DFT results

[optB88-vdW//rev-vdW-DF2] formation of HCO* and OH* from HCOOH* on molybdenum (110) precovered with N(CH3)2 at an areal density of 4.5 × 10¹⁴ cm⁻², 1.12 nm² surface supercell (remark: the same calculation in rev-vdW-DF2 missed its lab check on clean surfaces' barriers; the layer rearranges into a higher form than its reference, and a lower one may exist; any barrier to entering the layer is left out): energy of the activated complex relative to the reactant in the gas phase = -0.59 eV
[r²SCAN+rVV10//rev-vdW-DF2] reaction Rh(cod)(Cp)* → Rh(cyclo[CCHCHCHCH])(cod)* + H* on Rh(111) precovered with 7.6 O per nm², 1.57 nm² cell, cod: 1,5-cyclooctadiene (remark: the same calculation in rev-vdW-DF2 missed its lab check on clean surfaces' barriers; the layer has a lower arrangement that the search missed; the layer rearranges into a higher form than its reference, and a lower one may exist; the search may have missed a lower arrangement of the layer; any barrier to entering the layer is left out; the slab's lower magnetic state isn't used): energy of the activated complex relative to the reactant in the gas phase = -1.11 eV
[r²SCAN+rVV10//rev-vdW-DF2] reaction Ru(cymene)(chd)* → Ru(cyclo[C(C(CH3)2)CHCHC(CH3)CHCH])(chd)* + H* on Ru(0001) precovered with 5.0 O per nm², 1.59 nm² cell, chd: 1,3-cyclohexadiene, cymene: p-cymene (remark: the same calculation in rev-vdW-DF2 missed its lab check on clean surfaces' barriers; any barrier to entering the layer is left out): energy of the activated complex relative to the reactant in the gas phase = -1.45 eV
[rev-vdW-DF2] N2H4* → 2 NH2* reaction on the (111) facet of Ir carrying 1.2 EtCp ligands per nm², 1.61 nm² surface supercell (remark: this method missed its lab check on clean surfaces' barriers; any barrier to entering the layer is left out): energy of the activated complex relative to the reactant in the gas phase = -1.06 eV